Simulation summary

1. monoclinic Nb₂PtSe₂S₄ (C2/m): r2SCAN+rVV10 electrons per atom (filled shells, Pt 5d) 8.5, band centre from the Fermi level (filled shells, Pt 5d) -3.60 eV, electrons per atom (filled shells, Nb 4d) 3.9, electrons per atom (filled shells, Se 4p) 4.3, band centre from the Fermi level (filled shells, Se 4p) -2.92 eV, electrons per atom (filled shells, S 3p) 4.4